formula & symmetry & system & method & work function Φ [eV] \\
\hline
CrSnW & P4/nmm & (0 0 1) surface & DFT (r2SCAN) & 4.44 \\
Ag$_{5}$CuPt$_{3}$ & Cmcm & (0 4 1) surface & r²SCAN+rVV10 & 4.81 \\
τ-B$_{6}$Co$_{23}$ & - & (1 1 1) surface & DFT (r2SCAN) & 4.53 \\
IrPRuSi & P2$_{1}$/c & (1 0 0) surface & DFT (r2SCAN) & 5.39 \\
As$_{3}$CoMn$_{3}$ & Pnma & (0 1 0) surface & DFT (r2SCAN) & 3.65 \\
AcSn$_{3}$ & I4/mmm & (1 0 0) surface & DFT (r2SCAN) & 3.75 \\
AgPd$_{2}$Zr$_{6}$ & I4/mmm & (1 0 9) surface & DFT (r2SCAN) & 3.86 \\
NZr$_{2}$ & I4$_{1}$/amd & (0 0 1) surface & DFT (PBEsol) & 3.30 \\
Co$_{4}$FeMn$_{3}$Sb$_{2}$ & R$\bar{3}$m & (11$\bar{2}$0) surface & DFT (r2SCAN) & 4.48 \\
Al$_{2}$Ni$_{8}$Si & I4/mmm & (0 0 1) surface, no spin & DFT (r2SCAN) & 4.98 \\
Cu$_{2}$ZnZr & Fm$\bar{3}$m & (2 1 0) surface & DFT (r2SCAN) & 3.78 \\
VNi2Be & P63/mmc & (11-21) surface, no spin & DFT (PBEsol) & 4.73 \\